Calculated properties

Within r²SCAN+rVV10, the reaction GaCH3(g) + H* → GaH(CH3)* (insertion in a surface bond) at a surface Si atom on H-covered Si(110) (1.25 nm² cell) (remark: not checked against measurements) is found to have an E(pre-reaction complex) − E(surface) − E(gas-phase reactant) of -0.34 eV and a reaction energy relative to the separated reactants of -1.36 eV.
The etch step (*O)Si(CH3)3 + HF(g) → (*O)SiF(CH3)2 + CH4(g) (HF replacing CH3) on α-cristobalite SiO2(101) with 2.4 OSiMe3 and 2.4 OH per nm² (1.63 nm² cell) was studied in rev-vdW-DF2//r²SCAN+rVV10 (remark: not checked against measurements), where its E_ads of the reactant prior to reaction (more negative = stronger binding) equals -0.35 eV, its ΔE (separated reactants → separated products) equals -1.69 eV, its lowest reaction energy found among the sites, separated reactants to separated products equals -1.96 eV and its ΔE from separated reactants to adsorbed products, prior to desorption equals -1.85 eV.